* Ba2Al3Ge (P-6m2, hexagonal): SevenNet-0 (machine-learned potential) cell volume per atom 30 Å^3/atom
* CaInO2I (C2/m): HSE06 ΔE_f -2.0 eV/atom
* Hf2TiS3Se3 (P3m1, trigonal): HSE06 calculated energy band gap 0.9 eV
* Hf3MoAl2 (P-3m1, trigonal): PBEsol lowest ω_opt(Γ) (< 0 if imaginary) 89.63 1/cm
* Cs2TeO4 (I-42m, tetragonal): PBEsol C33 14.86 GPa, C44 1.62 GPa, Poisson's ratio (Voigt–Reuss–Hill average) 0.427, isotropic aggregate V_P 2.335 km/s, transverse sound velocity v_t of the polycrystalline aggregate 0.833 km/s, Θ_D (elastic) 87.85 K
* HfTi2InC (P4/mmm): PBEsol+DMFT maximum long-time d-shell magnetic moment in the paramagnetic phase 0.239 μ_B, maximum equal-time d-shell moment 1.610 μ_B, ratio of the quasiparticle effective mass to the band mass 1.255
* KLa2NbO6 (C2/m, monoclinic): TASK calculated direct band gap 5.101 eV
* Tl2CuSbS4 (I-42m, tetragonal): r2SCAN+SOC calculated energy band gap 0.0 eV
* Al2NP (P-4m2, tetragonal), ε_[100] = -2.4%, uniaxial: TASK (remark: doubtful: the average over energy may be far from the value at the Fermi level itself, and can even change the other way) D(E) averaged from about 0.2 eV below to about 0.2 eV above E_F 0.061 states/eV per atom
* CeNiO3 (R-3c, rhombohedral): r2SCAN (remark: doubtful) cell volume per atom 11 Å^3/atom
* Zr5W (C2/m, monoclinic), fixed Ta5W cell: r2SCAN D(E) averaged from about 0.2 eV below to about 0.2 eV above E_F 1.130 states/eV per atom
* Ir5Pt (Cmmm, orthorhombic), biaxial ε_∥ = +2%, (001) plane: vdW-DF2 cell volume per atom 16 Å^3/atom
* PdCo3Si4 (R3, rhombohedral): PBEsol ΔE_f -0.6 eV/atom
* CdMgPtSb (F-43m, cubic): HSE06 ΔE_f -0.2 eV/atom
* CaCu2GaGe (I4mm, tetragonal): r2SCAN+D3(BJ) D(E) averaged from about 0.2 eV below to about 0.2 eV above E_F 0.385 states/eV per atom
* Ca6Se3S2 (C2/m, monoclinic): SCAN0 (remark: doubtful: it includes the strain energy of another functional's geometry) Ca6S5–Ca6Se5 mixing energy (C2/m endmembers as reference) 6.777 meV atom⁻¹
* CuO (P42/mmc): PBEsol D(E) averaged from about 0.4 eV below to about 0.4 eV above E_F 0.569 states/eV per atom
* HfTaRh6 (P4/mmm): r2SCAN density 13.79 g cm⁻³, average nearest-neighbor distance ⟨d_NN⟩ 2.723 Å, unit cell dimension a 5.498 Å, lattice parameter c 3.891 Å, avg. NN distance at the Ta site (12 neighbors) 2.734 Å
* LaZnSi (I4_1md, tetragonal): MACE-MPA-0 (machine-learned potential) lowest ω_opt(Γ) (< 0 if imaginary) 83.44 1/cm
* CaHe2TiF6 (Fm-3m): HSE06 calculated direct band gap 7.126 eV
* Zn4InGaO7 (P6_3/mmc, hexagonal), -3.6% (11-20) biaxial strain, out-of-plane dimension fixed: PBEsol average of the two in-plane principal stresses (tension taken as positive) -14.50 GPa
* K2MgSnS4 (I-42m, tetragonal): PBEsol (remark: without LO-TO splitting) highest Γ-point phonon frequency 365 1/cm
* CoNiAgIr (Pmm2, orthorhombic): LDA net spin moment 0.6 μB per atom
* orthorhombic AgCNS (Pnnm), -3% biaxial strain in the (001) plane, other dimensions held: TM (remark: doubtful: it relaxed to a cell whose proportions differ from the given one's by over 8%) energy relative to the unstrained structure 10.26 meV atom⁻¹, average of the two in-plane principal stresses (tension taken as positive) -3.145 GPa
* HOF (P2_12_12_1, orthorhombic): optB88-vdW lowest ω_opt(Γ) (< 0 if imaginary) 85.77 1/cm
* YHfP2 (R-3m): PBEsol (remark: without LO-TO splitting) highest Γ-point phonon frequency 352 1/cm
* Cd3Zn3SeTe5 (P3m1, trigonal), ε_[0001] = +1%, uniaxial: PET-MAD-S 1.6+D3(BJ) (machine-learned potential) energy relative to the unstrained structure 0.666 meV atom⁻¹, σ_uniaxial (tensile > 0) 0.721 GPa
* MgYRhCu (F-43m, cubic): PET-OMat-S (machine-learned potential) cell volume per atom 18 Å^3/atom
* delta-HfN, ε_[111] = +0.8%, uniaxial: PBEsol electron-phonon resistivity at 300 K 11 μΩ-cm [measured: unstrained HfN (cubic, Fm-3m): resistivity 33 μΩ cm (298 K)]
* NiAuPb2 (P-3m1, trigonal): PBEsol+DMFT maximum long-time d-shell magnetic moment in the paramagnetic phase 0.104 μ_B, maximum equal-time d-shell moment 0.972 μ_B, ratio of the quasiparticle effective mass to the band mass 1.234
* Li4AuCl3 (Pm-3m, cubic): PBEsol (remark: without LO-TO splitting) highest Γ-point phonon frequency 342 1/cm
* GeSi4 (Imm2, orthorhombic): r2SCAN cell volume per atom 21 Å^3/atom